First-principles data

HfS4Zr (C2/m, No. 12), 2D slab, 1L nanosheet / PBE+D3(BJ) / electron affinity: 5.2 eV
Cd2Mg3Te6Zn (Cm, No. 8) / WC / mean atomic volume: 33 Å3/atom